First-principles data

With HISS, we obtain for oxygen interstitial (O_i) in a-In-Ga-Zn-O with In:Ga:Zn = 3:1:2 (at a site where it rests at charge 0 as a peroxide ion, with O bonded to Zn at 2.02 Å, and O bonded to Zn at 1.93 Å, Ga at 1.98 Å, In at 2.39 Å, Fermi level at the conduction band minimum, against ½O2) (remark: a learned potential made the glass; not checked against measurements, and a related check on crystals missed; one site in one model) a defect formation energy E^f[X^q] for q = 0 of 1.36 eV and a defect formation energy E^f[X^q] for q = -2 of -1.17 eV.
Calculations on O-vacancy defect near the interface between SiO2 and Si(110) (depth 0.9 Å in a-SiO2 from interface 2, site with 2 Si bonds, Fermi level at the Si valence-band maximum, referenced to O2 molecules) with r2SCAN meta-GGA (remark: one site in one model; not checked against measurements) yield an E^f (q = 0) of 5.21 eV.
Calculations on interstitial F in amorphous In-Ga-Zn oxide (In:Ga:Zn = 5:1:3) (at a site where it rests at charge -1 as a fluoride ion, with F bonded to In at 2.23 Å, In at 2.23 Å, Zn at 2.38 Å, Fermi level at the conduction band minimum, against ½F2) with HSE06 hybrid DFT (remark: a learned potential made the glass; not checked against measurements; one site in one model) yield a defect formation energy E^f[X^q] for q = -1 of -2.74 eV.
Calculations on H adatom on the Rh(111) surface with an initial Cl areal density of 7.0 nm⁻² (surface cell area 1.01 nm²) with r2SCAN+rVV10//rev-vdW-DF2 (remark: the same calculation in rev-vdW-DF2 missed its lab check on clean surfaces; the slab's lower magnetic state isn't used) yield an E_f [reference species: H2(g)] of -0.34 eV and a change in adsorption energy relative to the clean surface (positive = weaker binding) of 0.30 eV.